DFT results

CaTiH5 in Imma by PBEsol+SOC -> near-Fermi-level density of states (DOS, window half-width ≈ 0.4 eV) 0.308 states/eV per atom, maximum spin magnetic moment on a single atom 0.595 μB, maximum magnitude of the site-projected orbital moment 0.013 μB
monoclinic Mo2WTaS8 in Cm, -1.2% (100) biaxial strain by GFN1-xTB (tight binding) -> near-Fermi-level density of states (DOS, window half-width ≈ 0.4 eV) 0.361 states/eV per atom, E_strain 3.177 meV atom⁻¹, average in-plane stress (σxx + σyy)/2 (tensile > 0) -2.594 GPa
hexagonal LaSH in P-6m2 by evGW0@r²SCAN -> computed band-gap energy 3.73 eV
rhombohedral BeNaKGeCl6 in R3 by r²SCAN (remark: doubtful) -> direction-averaged hole mass mh (harmonic mean) 4.520 m_e
cubic CH4 in I-43m by HSE06+D3 (remark: doubtful: two programs disagree under rev-vdW-DF2) -> a-axis lattice constant 4.542 angstrom
CaSnS2 in P4/mmm by LDA (remark: doubtful: it includes the strain energy of another functional's geometry) -> energy relative to the P21/m phase -21.15 meV atom⁻¹
orthorhombic AlCo3Pt in Imm2 by optPBE-vdW -> near-Fermi-level density of states (DOS, window half-width ≈ 0.2 eV) 0.894 states/eV per atom, spin polarization near EF -58.12 %, maximum spin magnetic moment on a single atom 1.680 μB
chalcopyrite SnCdAs2, +1.5% (001) biaxial strain by r²SCAN -> E_strain 2.484 meV atom⁻¹, average in-plane stress (σxx + σyy)/2 (tensile > 0) 0.986 GPa
trigonal Bi2HgAgSr2 in P3m1, +1.5% (0001) biaxial strain by r²SCAN -> strain component in the direction normal to (0001) -1.558 %
tetragonal CdSc2CSn in P4/mmm by r²SCAN -> elastic stiffness coefficient c33 172.2 GPa, elastic stiffness coefficient c44 58.63 GPa, Poisson's ratio from the Hill-averaged bulk and shear moduli 0.230, longitudinal acoustic velocity (polycrystalline average) 5.591 km/s, polycrystalline transverse sound velocity 3.309 km/s, Debye temperature derived from elastic moduli 410.2 K
rhombohedral AlCu2Pd4Y in R-3m by PET-OMAD-S (machine-learned potential) (remark: without LO-TO splitting) -> highest-frequency Γ mode without LO–TO splitting 357 1/cm
monoclinic HfH2Se2 in C2/m by r²SCAN+D3(BJ) -> enthalpy of formation -0.92 eV atom⁻¹
rhombohedral TaS2 in R-3m, uniaxial strain ε = -3% along [11-20] by HSE03 -> near-Fermi-level density of states (DOS, window half-width ≈ 0.2 eV) 0.419 states/eV per atom, average band velocity magnitude at EF 6.249 10⁵ m/s
tetragonal Al3CoRh2 in P4/mmm by r²SCAN+SOC -> near-Fermi-level density of states (DOS, window half-width ≈ 0.2 eV) 0.231 states/eV per atom, maximum spin magnetic moment on a single atom 0.667 μB, maximum magnitude of the site-projected orbital moment 0.019 μB
tetragonal CdPt2Sc in P4/mmm by r²SCAN -> near-Fermi-level density of states (DOS, window half-width ≈ 0.2 eV) 0.267 states/eV per atom, average band velocity magnitude at EF 8.141 10⁵ m/s
AuPO2 in Pm by r²SCAN+D3(BJ) -> average distance from the O site to its first coordination shell 1.615 angstrom